Relaxed structures from a DFT study of these cases:
- Zn on Ga's site with added H near the interface of Al2O3 on cation-terminated In0.5Ga0.5As(001)
- Zn on Ga's site near the interface of Al2O3 on cation-terminated In0.5Ga0.5As(001)

They can include metastable forms and reference structures, such as a clean host or a free molecule. Learned potentials proposed many of the starting structures, and made any amorphous part.

A periodic cell (Al58As48Ga27H2In28O98Zn, charge -1), relaxed in r2SCAN:
262
Lattice="11.849 0 0 0 11.7451 0 0.4268 0.5867 31.418" pbc="T T T"
In 6.542 5.634 0.022
In 0.477 0.117 0.066
Ga 9.11 3.138 0.099
O 7.889 10.599 0.129
Ga 2.681 3.313 0.245
In 11.442 6.612 0.275
In 6.147 0.07 0.454
Ga 2.927 9.18 0.862
Ga 8.988 9.281 0.852
As 4.4 4.749 1.514
As 7.664 1.82 1.656
As 10.272 4.717 1.66
As 7.549 7.475 1.748
As 1.695 1.675 1.829
As 1.564 7.477 1.827
As 10.565 10.784 1.884
As 4.441 10.64 2.009
In 0.065 3.228 3.131
In 5.941 3.279 3.083
Ga 9.039 0.374 3.225
Ga 3.122 6.092 3.191
Ga 8.902 6.084 3.248
In 6.02 8.974 3.293
In 0.101 9.122 3.324
Ga 3.024 0.358 3.401
As 1.709 4.647 4.633
As 7.657 10.555 4.625
As 4.48 1.808 4.72
As 10.325 1.845 4.714
As 7.538 4.64 4.694
As 4.353 7.6 4.73
As 10.316 7.579 4.677
As 1.704 10.557 4.795
In 6.058 0.258 6.143
In 0.115 6.135 6.128
Ga 8.98 9.088 6.137
In 11.905 0.319 6.174
Ga 3.056 3.229 6.164
Ga 8.937 3.234 6.19
In 5.994 6.147 6.181
Ga 3.048 9.09 6.235
As 1.685 1.77 7.627
As 4.4 4.682 7.645
As 10.342 4.688 7.613
As 1.669 7.611 7.646
As 7.6 7.648 7.611
As 4.442 10.566 7.637
As 10.324 10.554 7.619
As 7.608 1.741 7.651
Ga 3.051 0.289 9.085
Ga 8.976 0.27 9.116
In 6.003 3.219 9.123
In 11.917 3.212 9.12
Ga 3.042 6.148 9.104
Ga 8.983 6.173 9.06
In 6.016 9.098 9.133
In 11.911 9.088 9.111
As 7.62 4.731 10.535
As 1.667 10.576 10.54
As 4.398 1.746 10.566
As 10.339 1.728 10.588
As 1.658 4.715 10.563
As 4.42 7.588 10.568
As 10.338 7.586 10.567
As 7.62 10.554 10.588
In 6.061 0.343 12.05
Ga 3.018 3.235 11.999
Ga 8.955 3.247 12.01
Ga 3.012 9.064 11.97
Ga 8.991 9.055 12.037
In 11.916 0.236 12.095
In 6.048 6.166 12.084
In 11.933 6.154 12.101
As 4.403 10.524 13.357
As 1.636 1.832 13.481
As 7.64 1.836 13.488
As 10.353 4.645 13.548
As 4.403 4.672 13.474
As 1.674 7.663 13.544
As 10.293 10.494 13.505
As 7.65 7.618 13.58
Ga 3.068 0.29 14.742
Zn 9.002 0.328 14.872
Ga 3.056 6.139 14.925
In 5.994 9.178 14.928
In 5.979 3.208 14.971
In 11.803 9.022 15.038
In 11.914 3.219 15.136
Ga 9.012 6.08 15.058
As 1.605 10.721 16.206
As 4.507 1.492 16.31
As 7.478 10.804 16.297
As 4.497 7.574 16.373
As 10.36 1.589 16.502
As 7.646 4.55 16.515
As 1.778 4.728 16.478
As 10.379 7.463 16.666
Ga 2.899 9.071 17.393
Ga 8.739 9.137 17.479
Ga 3.088 2.924 17.608
In 6.425 6.453 17.776
In 0.406 0.534 17.998
Ga 8.914 2.841 18.007
In 6.116 0.378 18.241
O 1.537 8.011 18.153
In 0.478 6.206 18.275
O 7.399 8.153 18.401
O 1.657 2.132 18.584
O 7.874 1.513 18.923
O 4.358 3.34 18.935
H 9.595 3.771 19.049
O 2.83 10.034 19.085
O 8.762 10.167 19.131
O 3.405 6.034 19.505
O 4.382 0.701 19.591
Al 1.376 9.003 19.581
O 5.735 10.219 19.701
O 0.758 4.641 19.75
Al 4.612 4.848 19.773
O 6.102 5.838 19.786
Al 7.238 9.296 19.757
O 11.523 9.344 19.836
O 11.693 11.766 19.948
Al 1.189 2.973 20.056
Al 10.218 10.649 20.114
Al 4.071 10.789 20.134
O 11.814 6.972 20.475
Al 4.413 2.254 20.552
Al 8.049 1.486 20.733
O 11.507 2.512 20.814
O 6.311 2.215 20.9
O 2.293 8.332 20.946
Al 3.136 6.829 20.983
O 9.615 0.506 21.111
O 2.634 2.941 21.082
Al 0.501 5.526 21.234
O 7.24 8.214 21.201
Al 6.237 6.722 21.348
Al 11.04 8.355 21.336
O 4.791 4.038 21.366
O 9.632 9.567 21.427
O 8.604 3.107 21.504
Al 11.467 0.846 21.607
O 3.225 10.631 21.798
Al 10.336 3.292 21.932
Al 6.748 3.701 21.9
O 7.385 11.937 21.915
O 2.166 5.674 21.987
O 4.589 6.944 21.981
O 4.341 1.218 22.162
O 11.003 4.917 22.224
O 1.284 0.932 22.38
Al 3.114 4.088 22.421
O 6.968 5.451 22.355
O 9.93 7.404 22.474
Al 8.53 8.567 22.495
O 0.373 9.06 22.526
Al 2.19 9.261 22.465
Al 6.024 1.106 22.59
Al 9.02 11.498 22.793
Al 2.913 12.125 22.803
O 10.903 11.459 23.032
O 11.049 2.341 23.254
O 6.557 2.713 23.355
Al 10.323 6.032 23.475
O 1.647 3.754 23.601
O 2.916 8.108 23.632
O 4.196 4.76 23.689
O 8.582 9.976 23.673
Al 1.072 2.069 23.779
Al 3.843 6.568 23.784
O 7.638 7.696 23.837
Al 11.84 10.235 23.815
O 8.872 1.172 23.946
Al 7.322 5.994 24.036
O 1.821 10.337 24.075
O 8.994 5.183 24.237
O 2.835 1.293 24.35
O 6.201 0.471 24.367
O 11.789 6.364 24.437
Al 7.366 1.785 24.591
Al 1.222 5.109 24.721
O 5.306 6.812 24.736
Al 10.35 1.68 24.888
Al 8.205 8.947 25.095
Al 2.431 8.984 25.095
O 12.128 1.453 25.228
Al 5.074 4.672 25.235
O 6.837 4.798 25.247
O 11.051 9.559 25.235
O 2.666 5.944 25.251
O 6.38 9.55 25.391
O 9.503 7.572 25.559
Al 8.57 4.144 25.706
Al 11.432 7.771 25.701
O 10.267 3.357 25.784
Al 6.107 11.234 25.841
Al 3.727 1.471 25.872
Al 5.423 8.162 25.889
O 4.659 3.039 25.959
O 7.858 2.523 26.063
O 1.274 8.314 26.214
O 3.756 8.761 26.219
O 9.782 0.499 26.269
O 1.066 4.305 26.305
O 4.604 11.811 26.534
O 8.617 9.705 26.694
Al 10.314 10.507 26.693
Al 0.774 1.049 26.835
O 4.565 5.367 26.907
Al 2.651 5.109 27.013
O 2.428 1.494 27.117
Al 11.451 3.665 27.086
O 11.169 6.565 27.051
Al 9.405 6.652 27.056
O 6.594 7.478 27.083
O 12.129 11.175 27.061
O 6.977 12.051 27.199
O 8.753 5.042 27.254
Al 8.489 1.277 27.359
Al 2.627 8.097 27.597
Al 4.889 3.667 27.729
O 11.581 2.067 27.866
O 1.947 6.452 27.983
Al 7.651 8.84 28.03
Al 5.625 6.335 28.129
O 3.135 3.813 28.205
O 10.844 9.453 28.209
Al 5.443 12.105 28.347
Al 12.136 6.205 28.449
O 4.189 7.562 28.413
O 6.076 9.714 28.442
O 4.944 2.094 28.462
O 8.829 2.664 28.533
O 6.297 4.615 28.475
O 8.885 7.464 28.466
Al 12.235 10.416 28.619
Al 8.041 4.218 28.719
O 11.776 4.494 28.684
O 1.983 9.525 28.69
Al 3.111 1.957 28.752
O 9.259 12.049 28.816
O 3.738 11.903 29.14
Al 10.582 1.411 29.223
Al 5.214 8.568 29.434
Al 10.011 8.477 29.459
O 8.455 9.504 29.516
O 6.208 7.117 29.747
O 11.456 7.186 29.678
O 11.77 11.772 29.719
Al 3.046 10.477 29.763
Al 8.095 11.162 29.786
O 6.54 12.031 29.827
O 1.744 2.131 29.91
Al 0.661 3.535 30.018
O 8.348 4.751 30.431
O 10.913 2.677 30.566
O 4.199 9.385 30.588
H 4.144 3.242 30.695
O 1.511 4.652 31.062
O 10.47 8.815 31.179
O 2.155 10.785 31.245

A periodic cell (Al58As48Ga27H2In28O98Zn, charge +1), relaxed in HSE06:
262
Lattice="11.849 0 0 0 11.7451 0 0.4268 0.5867 31.418" pbc="T T T"
In 6.496 5.633 0.023
In 0.496 0.093 0.077
Ga 9.07 3.124 0.073
O 7.861 10.568 0.129
Ga 2.658 3.295 0.244
In 11.4 6.596 0.266
In 6.13 0.029 0.47
Ga 2.917 9.141 0.838
Ga 8.955 9.251 0.847
As 4.393 4.708 1.531
As 7.644 1.787 1.657
As 10.254 4.685 1.654
As 1.686 1.651 1.841
As 1.538 7.445 1.816
As 7.525 7.437 1.764
As 10.552 10.743 1.882
As 4.429 10.591 2.018
In 5.929 3.231 3.087
In 11.888 3.195 3.121
Ga 9.018 0.335 3.218
Ga 8.887 6.037 3.249
Ga 3.095 6.055 3.185
In 5.997 8.926 3.299
In 0.083 9.08 3.317
Ga 3.01 0.311 3.403
As 1.683 4.601 4.639
As 7.628 10.509 4.634
As 4.468 1.76 4.732
As 10.317 1.796 4.713
As 7.524 4.586 4.705
As 10.307 7.532 4.684
As 4.334 7.554 4.742
As 1.683 10.508 4.802
In 0.094 6.08 6.128
Ga 8.963 9.041 6.126
In 6.014 0.188 6.152
In 11.887 0.27 6.165
Ga 3.033 3.176 6.163
Ga 8.921 3.167 6.187
In 5.975 6.094 6.167
Ga 3.024 9.037 6.24
As 1.661 1.704 7.647
As 4.388 4.63 7.645
As 10.339 4.611 7.622
As 7.578 7.599 7.606
As 10.322 10.498 7.624
As 7.597 1.647 7.653
As 1.644 7.555 7.662
As 4.388 10.515 7.686
Ga 8.97 6.115 9.019
Ga 2.982 0.231 9.147
Ga 8.963 0.179 9.121
In 5.98 3.126 9.071
In 11.904 3.134 9.132
Ga 3.022 6.086 9.097
In 5.992 9.035 9.12
In 11.907 9.049 9.11
As 7.607 4.646 10.463
As 10.356 7.503 10.544
As 10.315 1.649 10.629
As 4.398 1.684 10.582
As 1.65 4.635 10.575
As 4.39 7.541 10.57
As 7.61 10.454 10.614
As 1.553 10.534 10.676
In 6.066 0.275 12.034
Ga 2.993 3.142 12.004
Ga 8.972 3.252 11.963
In 5.98 5.999 11.976
Ga 8.9 8.828 11.995
Ga 3.006 9.022 11.991
In 11.955 6.103 12.083
In 11.777 11.955 12.278
As 7.595 1.887 13.429
As 4.45 10.466 13.381
As 4.377 4.594 13.48
As 10.407 4.582 13.54
As 7.63 7.328 13.492
As 1.667 1.74 13.573
As 1.701 7.592 13.555
As 10.099 10.137 13.718
In 6.151 9.05 14.749
Ga 3.105 11.911 14.813
Ga 3.154 6.145 14.933
In 5.991 3.226 14.984
Zn 9.004 0.937 15.102
In 12.044 3.292 15.141
Ga 9.062 5.966 15.064
In 11.86 8.81 15.145
As 8.332 10.425 15.511
As 1.56 10.672 16.237
As 4.591 7.652 16.349
As 4.625 1.42 16.357
As 1.936 4.705 16.5
As 7.627 4.554 16.552
As 10.52 1.832 16.686
As 10.457 7.252 16.748
Ga 2.937 9.073 17.409
Ga 8.943 9.059 17.477
Ga 3.162 2.877 17.671
In 6.455 6.515 17.786
In 0.484 0.519 18.064
Ga 8.905 2.983 18.107
O 1.597 7.981 18.15
In 0.631 6.137 18.296
O 7.379 8.314 18.254
In 5.982 0.755 18.569
O 1.694 2.148 18.624
O 7.902 1.542 18.944
O 4.422 3.326 18.976
O 8.818 10.232 18.997
O 2.863 10.017 19.087
H 9.476 3.935 19.191
O 3.392 6 19.532
Al 1.388 8.956 19.584
O 5.802 10.453 19.613
O 4.198 0.775 19.693
Al 7.267 9.406 19.67
O 0.756 4.643 19.789
Al 4.637 4.855 19.801
O 6.098 5.89 19.763
O 11.546 9.364 19.791
O 11.709 11.788 19.971
Al 1.192 2.981 20.098
Al 10.243 10.677 20.091
Al 4.04 10.824 20.155
O 11.878 7.007 20.464
Al 4.353 2.299 20.686
Al 8.074 1.495 20.782
O 11.499 2.526 20.822
O 6.292 2.185 20.866
O 2.333 8.339 20.942
Al 3.144 6.822 21.006
O 9.615 0.506 21.101
O 2.634 2.989 21.131
O 7.218 8.278 21.098
Al 0.491 5.555 21.261
Al 6.248 6.762 21.34
Al 11.05 8.371 21.303
O 9.613 9.548 21.322
O 4.82 4.042 21.39
O 8.599 3.109 21.514
Al 11.468 0.872 21.642
O 3.24 10.64 21.805
Al 6.739 3.702 21.903
O 7.391 11.948 21.925
Al 10.335 3.314 21.951
O 2.155 5.695 22.01
O 4.603 6.953 21.974
O 4.34 1.217 22.236
O 10.987 4.944 22.229
O 6.974 5.463 22.32
O 1.294 0.957 22.394
O 9.935 7.425 22.43
Al 8.527 8.581 22.432
Al 3.074 4.131 22.481
O 0.381 9.084 22.49
Al 2.199 9.267 22.455
Al 6.025 1.078 22.64
Al 9.031 11.516 22.802
Al 2.898 12.105 22.861
O 10.906 11.449 23.001
O 11.048 2.336 23.248
O 6.568 2.691 23.336
Al 10.301 6.078 23.484
O 1.628 3.777 23.626
O 2.92 8.124 23.622
O 8.601 9.97 23.617
O 4.194 4.785 23.701
Al 1.077 2.084 23.804
Al 3.842 6.59 23.817
O 7.629 7.71 23.76
Al 11.847 10.239 23.796
O 8.891 1.177 23.945
Al 7.304 6.01 24.015
O 1.836 10.359 24.041
O 8.979 5.204 24.223
O 6.233 0.467 24.388
O 2.815 1.303 24.385
O 11.781 6.395 24.427
Al 7.386 1.789 24.591
Al 1.203 5.144 24.739
O 5.32 6.844 24.73
Al 10.341 1.713 24.92
Al 2.438 9.004 25.082
Al 8.208 8.957 25.052
O 12.115 1.483 25.241
Al 5.071 4.674 25.248
O 6.827 4.804 25.214
O 2.657 5.97 25.245
O 11.06 9.577 25.216
O 6.395 9.565 25.377
O 9.496 7.579 25.511
Al 8.563 4.171 25.705
Al 11.435 7.797 25.692
O 10.27 3.393 25.787
Al 3.725 1.487 25.902
Al 5.429 8.188 25.895
Al 6.127 11.242 25.876
O 7.875 2.544 26.041
O 4.652 3.052 25.966
O 1.278 8.341 26.193
O 3.76 8.787 26.199
O 9.777 0.528 26.287
O 1.057 4.34 26.315
O 4.619 11.835 26.543
O 8.628 9.719 26.65
Al 10.316 10.529 26.682
Al 0.771 1.071 26.842
O 4.552 5.383 26.894
Al 2.645 5.131 27.021
O 11.158 6.602 27.038
Al 9.393 6.684 27.031
O 12.124 11.197 27.049
O 2.423 1.507 27.134
Al 11.447 3.685 27.099
O 6.599 7.492 27.074
O 8.728 5.083 27.24
O 6.986 12.079 27.223
Al 8.489 1.322 27.384
Al 2.631 8.119 27.58
Al 4.871 3.69 27.736
O 11.579 2.087 27.874
O 1.941 6.483 27.971
Al 7.66 8.87 28.003
Al 5.619 6.359 28.119
O 3.124 3.837 28.207
O 10.849 9.474 28.192
Al 12.129 6.23 28.434
O 8.884 7.497 28.441
O 4.194 7.584 28.381
O 6.083 9.723 28.416
Al 5.443 12.143 28.362
O 4.931 2.121 28.471
O 8.756 2.715 28.515
O 6.269 4.649 28.469
Al 0.401 10.42 28.594
Al 8.008 4.262 28.713
O 11.771 4.519 28.688
O 1.997 9.548 28.665
Al 3.103 1.978 28.768
O 9.264 12.108 28.851
O 3.741 11.925 29.147
Al 10.641 1.383 29.244
Al 10.009 8.497 29.438
Al 5.221 8.583 29.409
O 8.47 9.545 29.473
O 6.189 7.126 29.748
O 11.465 7.212 29.667
O 11.803 11.76 29.718
Al 3.055 10.491 29.75
Al 8.092 11.189 29.783
O 6.53 12.043 29.842
O 1.728 2.139 29.916
Al 0.644 3.543 30.023
O 8.308 4.766 30.44
O 10.893 2.681 30.554
O 4.201 9.387 30.566
H 4.128 3.231 30.69
O 1.491 4.639 31.084
O 10.423 8.78 31.176
O 2.163 10.773 31.236

A periodic cell (Al58As48Ga27H2In28O98Zn, charge -1), relaxed in HSE06:
262
Lattice="11.849 0 0 0 11.7451 0 0.4268 0.5867 31.418" pbc="T T T"
In 6.512 5.64 0.031
In 0.505 0.101 0.085
Ga 9.085 3.129 0.073
O 7.871 10.583 0.125
Ga 2.674 3.304 0.243
In 11.415 6.61 0.276
In 6.144 0.052 0.462
Ga 2.931 9.163 0.85
Ga 8.969 9.268 0.844
As 4.401 4.731 1.524
As 7.654 1.808 1.654
As 10.263 4.7 1.651
As 1.694 1.672 1.838
As 1.549 7.47 1.821
As 7.535 7.462 1.758
As 10.561 10.767 1.876
As 4.443 10.621 2.014
In 0.055 3.221 3.128
In 5.942 3.265 3.088
Ga 9.036 0.365 3.22
Ga 3.111 6.083 3.187
Ga 8.9 6.069 3.248
In 6.016 8.962 3.303
In 0.096 9.114 3.322
Ga 3.025 0.345 3.404
As 1.696 4.638 4.631
As 7.651 10.546 4.626
As 4.482 1.798 4.722
As 10.325 1.833 4.713
As 7.532 4.63 4.696
As 4.349 7.586 4.731
As 10.317 7.57 4.676
As 1.694 10.547 4.795
In 6.056 0.248 6.144
In 0.111 6.126 6.128
Ga 8.977 9.079 6.137
In 11.901 0.31 6.174
Ga 3.05 3.22 6.163
Ga 8.935 3.223 6.191
In 5.989 6.136 6.18
Ga 3.042 9.079 6.235
As 1.675 1.761 7.627
As 4.399 4.674 7.645
As 10.342 4.68 7.613
As 1.66 7.601 7.647
As 7.591 7.638 7.61
As 10.325 10.547 7.619
As 4.441 10.557 7.635
As 7.6 1.731 7.653
Ga 3.047 0.28 9.084
Ga 8.973 0.261 9.118
In 5.999 3.21 9.121
In 11.914 3.204 9.119
Ga 3.039 6.14 9.107
Ga 8.978 6.164 9.06
In 6.012 9.089 9.13
In 11.908 9.081 9.11
As 7.61 4.723 10.535
As 1.66 10.568 10.54
As 4.397 1.738 10.564
As 10.34 1.722 10.589
As 1.649 4.706 10.565
As 4.421 7.584 10.569
As 10.337 7.58 10.565
As 7.611 10.545 10.588
In 6.054 0.336 12.047
Ga 3.013 3.225 12.001
Ga 8.949 3.24 12.01
Ga 8.986 9.047 12.036
Ga 3.009 9.059 11.973
In 11.915 0.231 12.093
In 11.93 6.15 12.098
In 6.044 6.16 12.082
As 4.401 10.522 13.362
As 1.63 1.822 13.487
As 7.624 1.831 13.485
As 10.351 4.643 13.543
As 4.401 4.668 13.473
As 1.667 7.656 13.545
As 10.297 10.486 13.499
As 7.641 7.611 13.581
Ga 3.066 0.284 14.757
Zn 8.995 0.32 14.878
Ga 3.053 6.131 14.928
In 5.987 9.17 14.927
In 5.972 3.206 14.966
In 11.802 9.022 15.033
In 11.909 3.22 15.128
Ga 9.01 6.076 15.058
As 1.594 10.716 16.221
As 4.512 1.495 16.319
As 7.463 10.785 16.31
As 4.496 7.568 16.373
As 10.359 1.603 16.503
As 7.634 4.55 16.511
As 1.77 4.718 16.48
As 10.386 7.458 16.661
Ga 2.895 9.062 17.403
Ga 8.734 9.118 17.486
Ga 3.084 2.92 17.625
In 6.416 6.445 17.784
In 0.393 0.549 17.993
Ga 8.896 2.839 18.014
In 6.117 0.372 18.244
O 1.537 8.001 18.166
In 0.481 6.2 18.274
O 7.393 8.137 18.407
O 1.65 2.131 18.596
O 7.861 1.507 18.932
O 4.351 3.334 18.952
H 9.57 3.777 19.059
O 2.842 10.017 19.093
O 8.767 10.143 19.134
O 3.401 6.021 19.522
O 4.397 0.692 19.598
Al 1.384 8.99 19.593
O 5.742 10.214 19.71
O 0.745 4.635 19.754
Al 4.605 4.838 19.793
O 6.092 5.83 19.787
Al 7.238 9.282 19.759
O 11.54 9.344 19.858
O 11.674 11.766 19.928
Al 1.188 2.972 20.068
Al 10.218 10.634 20.119
Al 4.078 10.782 20.141
O 11.814 6.967 20.474
Al 4.416 2.246 20.563
Al 8.049 1.481 20.741
O 11.51 2.503 20.83
O 6.312 2.213 20.91
Al 3.131 6.817 20.996
O 2.3 8.324 20.955
O 9.612 0.493 21.111
O 2.634 2.939 21.092
Al 0.493 5.521 21.235
O 7.238 8.199 21.203
Al 6.234 6.709 21.35
Al 11.047 8.347 21.342
O 4.791 4.028 21.38
O 9.633 9.546 21.422
O 8.608 3.097 21.509
Al 11.468 0.829 21.594
O 3.221 10.632 21.8
Al 10.337 3.282 21.943
Al 6.751 3.692 21.909
O 7.391 11.943 21.928
O 2.156 5.666 21.992
O 4.588 6.931 21.985
O 4.346 1.207 22.168
O 10.999 4.911 22.229
O 1.281 0.931 22.383
Al 3.109 4.087 22.429
O 6.971 5.442 22.356
O 9.933 7.394 22.476
Al 8.533 8.554 22.493
O 0.378 9.046 22.533
Al 2.194 9.259 22.467
Al 6.028 1.104 22.599
Al 9.028 11.492 22.792
Al 2.911 12.126 22.805
O 10.913 11.445 23.011
O 11.045 2.35 23.275
O 6.568 2.702 23.359
Al 10.323 6.027 23.482
O 1.647 3.749 23.609
O 2.921 8.105 23.629
O 4.191 4.764 23.694
O 8.587 9.966 23.663
Al 1.059 2.069 23.778
Al 3.844 6.567 23.788
O 7.639 7.692 23.84
Al 11.844 10.227 23.809
O 8.893 1.152 23.955
Al 7.328 5.988 24.036
O 1.822 10.327 24.07
O 8.994 5.183 24.247
O 6.215 0.468 24.376
O 2.833 1.286 24.355
O 11.785 6.359 24.444
Al 7.387 1.772 24.582
Al 1.22 5.109 24.721
O 5.301 6.816 24.742
Al 10.346 1.695 24.912
Al 8.209 8.948 25.09
Al 2.43 8.975 25.088
O 12.125 1.464 25.235
Al 5.068 4.685 25.241
O 6.831 4.802 25.245
O 2.661 5.944 25.249
O 11.058 9.565 25.236
O 6.385 9.558 25.4
O 9.508 7.578 25.558
Al 8.564 4.15 25.721
Al 11.43 7.773 25.701
O 10.266 3.369 25.809
Al 3.729 1.482 25.875
Al 5.425 8.169 25.89
Al 6.121 11.244 25.859
O 7.871 2.523 26.041
O 4.645 3.055 25.965
O 1.275 8.315 26.21
O 3.755 8.765 26.211
O 9.786 0.514 26.296
O 1.063 4.315 26.309
O 4.621 11.837 26.543
O 8.625 9.714 26.683
Al 10.319 10.516 26.689
Al 0.778 1.057 26.834
O 4.551 5.379 26.906
Al 2.644 5.117 27.01
O 2.43 1.497 27.118
Al 11.457 3.67 27.098
O 11.163 6.576 27.056
Al 9.401 6.666 27.056
O 6.591 7.488 27.087
O 12.132 11.186 27.06
O 6.988 12.063 27.219
O 8.729 5.068 27.257
Al 8.491 1.31 27.379
Al 2.631 8.102 27.588
Al 4.87 3.685 27.73
O 11.591 2.072 27.878
O 1.947 6.463 27.98
Al 7.657 8.858 28.023
Al 5.613 6.351 28.128
O 3.121 3.824 28.204
O 10.854 9.465 28.204
Al 12.137 6.214 28.447
O 4.189 7.576 28.406
O 6.089 9.717 28.445
Al 5.447 12.139 28.352
O 4.935 2.117 28.471
O 8.735 2.7 28.523
O 6.264 4.642 28.481
O 8.885 7.484 28.464
Al 0.406 10.41 28.604
Al 8.001 4.251 28.721
O 11.78 4.502 28.689
O 1.999 9.535 28.679
Al 3.107 1.968 28.753
O 9.271 12.098 28.853
O 3.745 11.915 29.138
Al 10.654 1.366 29.246
Al 10.014 8.491 29.449
Al 5.221 8.575 29.424
O 8.475 9.536 29.491
O 11.469 7.2 29.677
O 11.811 11.75 29.728
O 6.194 7.121 29.756
Al 3.061 10.486 29.753
Al 8.092 11.184 29.78
O 6.535 12.047 29.836
O 1.74 2.127 29.912
Al 0.658 3.532 30.019
O 8.315 4.766 30.441
O 10.904 2.673 30.552
O 4.205 9.387 30.577
H 4.142 3.239 30.689
O 1.505 4.637 31.071
O 10.445 8.794 31.178
O 2.176 10.785 31.239
